{"formula": "W₄Ta₅(110)", "sg": "I4/mmm, No. 139", "case": "film 20.5 angstroms in thickness", "xc": "hybrid DFT (HSE06)", "calculated bandgap [eV]": 0.00}
{"formula": "Hf₄CN₃(101̄0)", "sg": "P3̄m1, No. 164", "case": "film 10.9 angstroms in thickness", "xc": "hybrid DFT (HSE06)", "calculated bandgap [eV]": 0.00}
{"formula": "PdLaP", "sg": "P6₃/mmc, No. 194", "xc": "HISS", "calculated bandgap [eV]": 0.00}
{"formula": "Cd₅S₂Se₃(112̄0)", "sg": "R3m, No. 160", "case": "film 8.5 angstroms in thickness", "xc": "DFT (r2SCAN)", "calculated bandgap [eV]": 1.90}